With MS-PBEl, we obtain for a (101̄0)-oriented surface of hexagonal Be₂Ru (P6₃/mmc, hexagonal) (film 11.2 angstroms in thickness) (remark: doubtful: it includes the strain energy of another functional's geometry) a surface energy of 3.10 J m-2. With HSEsol, we obtain for a (1 0 0)-oriented surface of orthorhombic ordered Mg₀.₅Zn₀.₅Se (Pmn2₁, orthorhombic) (film 4.1 angstroms in thickness) (remark: doubtful: it includes the strain energy of another functional's geometry) a surface energy of 0.39 J m-2. Calculations on a (101̄0)-oriented surface of rhombohedral ScHf₂Rh₄Zn (R3̄m, rhombohedral) (film 6.4 angstroms in thickness) with MACE-MPA-0 (machine-learned potential) yield a surface energy of 1.78 J m-2. Calculations on the (110) surface of CsAlSe2 (Ama2) (13.8 Å film) with r2SCAN meta-GGA yield a surface energy of 0.44 J m-2. Calculations on a (0 1 0)-oriented surface of monoclinic Sr₃Al₂Sn₄ (C2/m, monoclinic) (film 6.8 angstroms in thickness) with r2SCAN meta-GGA yield a surface energy of 0.72 J m-2. Calculations on a (0 1 0)-oriented surface of monoclinic AgCu₃Au₄Sn₄ (C2/m, monoclinic) (film 13.1 angstroms in thickness) with DFT (PBEsol) yield a surface energy of 0.84 J m-2. Calculations on a (0 1 0)-oriented surface of orthorhombic HfAu₅ (Cmmm, orthorhombic) (film 18.1 angstroms in thickness) with r2SCAN+SOC (remark: doubtful: it includes the strain energy of another functional's geometry) yield a surface energy of 1.06 J m-2. Calculations on a (1 0 1)-oriented surface of tetragonal AgF₂ (I4/mcm, tetragonal) (film 6.1 angstroms in thickness) with PET-MAD-S 1.6 (machine-learned potential) yield a surface energy of 0.34 J m-2. Calculations on the (11-20) surface of KNaPH (P3m1) (12.4 Å film) with HISS (remark: doubtful: it includes the strain energy of another functional's geometry) yield a surface energy of 0.37 J m-2. With DFT-LDA, we obtain for the (100) surface of CaInO2Cl (C2/m) (10.8 Å film) (remark: doubtful: it includes the strain energy of another functional's geometry) a surface energy of 0.91 J m-2. Calculations on a (1 1 0)-oriented surface of tetragonal PtNi₂CuAl₂ (P4mm, tetragonal) (film 6.2 angstroms in thickness) with MACE-MPA-0 (machine-learned potential) yield a surface energy of 1.36 J m-2. Calculations on the (100) surface of MgRh2Ni (I-4m2) (3.7 Å film) with r2SCAN+rVV10 yield a surface energy of 1.95 J m-2.